DFT results

| Formula | Space group | System | Method | Remark | Result |
|---|---|---|---|---|---|
| LaAlSeS | Pm, no. 6 | - | HISS | - | mean atomic volume 23 A^3/atom |
| Ta2Se3 | P21/m, no. 11 | -3% biaxial strain in the (010) plane, other dimensions held | PET-OMat-S (machine-learned potential) | without LO-TO splitting | top zone-centre optical mode 286 1/cm |
| NbSn2PtS8 | P2/m, no. 10 | - | PBEsol+DMFT | - | largest paramagnetic-state d-shell local moment at long times 0.457 μB; highest instantaneous on-site magnetic moment of the d electrons 1.684 μB; effective mass enhancement 1.290 |
| ScTlSnBr6 | P312, no. 149 | +0.75% uniaxial strain along [1-100] | r²SCAN+rVV10 | - | mean atomic volume 35 A^3/atom |
| Ti3S2Se4 | P3m1, no. 156 | - | MS0 | - | calculated band-gap energy 0.0 eV |
| BaYPt2 | P4/mmm, no. 123 | on the lattice of CaYPt2 | r²SCAN+SOC | - | calculated band-gap energy 0.0 eV |
| Y2Sc3AgSe8 | R3m, no. 160 | - | r²SCAN | - | mean atomic volume 27 A^3/atom |
| ScIn2AlO6 | C2/m, no. 12 | - | LDA | - | calculated band-gap energy 1.6 eV |
| Si3Te4 | R-3m, no. 166 | - | vdW-DF-C09 | doubtful | average DOS within approximately ±0.2 eV of the Fermi level 0.477 states/eV per atom |
| Hg2Mn3S2Te3 | R3m | on the lattice of Hg2Zn3S2Te3 | LDA | - | total magnetic moment per atom 1.5 Bohr magnetons per atom |
| Y2CuAu | Fm-3m, no. 225 | on the lattice of Y2CuGa | WC | - | average DOS within approximately ±0.2 eV of the Fermi level 0.567 states/eV per atom; mean carrier speed at the Fermi energy 4.372 10⁵ m/s |
| K2PtS2 | Cmc21, no. 36 | - | GW (G0W0 from HSE06) | - | calculated Eg^dir 3.674 eV |
| Co2ZrGe2 | I4/mmm | +1.6% biaxial strain in the (110) plane | PET-OMat-S (machine-learned potential) | - | mean atomic volume 15 A^3/atom |
| Sr4GeSI2 | P2/m, no. 10 | - | r²SCAN | doubtful | electron band mass 0.35 m₀ |
| La2CoNiO6 | R-3, no. 148 | +2.4% shear strain between [11-20] and [1-100] | mBEEF | - | largest local magnetic moment (spin contribution) 1.493 μB |
| AgZr2Sn | I4/mmm | - | r²SCAN+SOC | - | average DOS within approximately ±0.2 eV of the Fermi level 0.761 states/eV per atom; mean carrier speed at the Fermi energy 3.695 10⁵ m/s |
| Al5PAsSb3 | R3m | - | r²SCAN | - | mh* (harmonic average over directions) 0.244 m₀ |
| Pt5Pb | Cmmm, no. 65 | - | PET-OMAD-S (machine-learned potential) | without LO-TO splitting | top zone-centre optical mode 166 1/cm |
| GaMoO4F | P4/nmm, no. 129 | - | r²SCAN | - | enthalpy of formation -2.2 eV/atom |
| NaLi2Zr3Rh3Sn3 | Imm2, no. 44 | - | r²SCAN+rVV10+SOC | - | calculated band-gap energy 1.4 eV |
| ordered Sr0.5Ca1.5Ga | P4mm, no. 99 | - | PBEsol | - | GH 18.92 GPa; VRH-averaged elastic modulus E 45.97 GPa; elastic stiffness constant C11 51.55 GPa; elastic stiffness constant C12 17.45 GPa; elastic stiffness constant C13 16.77 GPa; elastic stiffness constant C33 38.83 GPa |
| CrCoNi2 | P4/mmm, no. 123 | on the lattice of CrCoPt2 | r²SCAN | - | lowest ω_opt(Γ) (< 0 if imaginary) 128.7 1/cm |
| Zr4W | I4/m, no. 87 | - | EAM (force field) | without LO-TO splitting | top zone-centre optical mode 207 1/cm |
| Cu7Sn | Fm-3m, no. 225 | - | HSE06 | - | lowest ω_opt(Γ) (< 0 if imaginary) 78.20 1/cm |
| AuGa | P63/mmc | on the lattice of AuSn | PBEsol | without LO-TO splitting | top zone-centre optical mode 142 1/cm |
| ordered Ca0.2Ba0.8Se0.6S0.4 | Cm, no. 8 | on the lattice of CaPb4Se3S2 | r²SCAN | without LO-TO splitting | top zone-centre optical mode 272 1/cm |
| PtAu2 | C2/m, no. 12 | +1.2% uniaxial strain along [100] | PBEsol | without LO-TO splitting | top zone-centre optical mode 165 1/cm |
| ordered In0.5Al0.5N | P3m1, no. 156 | - | PET-MAD-S 1.6 (machine-learned potential) | - | mean atomic volume 13 A^3/atom |
| CaPbC4N4S4 | C2, no. 5 | - | HSE06 | - | calculated band-gap energy 3.8 eV |
| ScYN2 | P2/m, no. 10 | - | HSE06 | - | calculated Eg^dir 1.013 eV |
| Hf10PbSi | C2/m, no. 12 | - | HSE06 | - | enthalpy of formation -0.1 eV/atom |
| Rb3Cr3Se2S4 | P1, no. 1 | - | r²SCAN | doubtful | mh* (harmonic average over directions) 3.542 m₀ |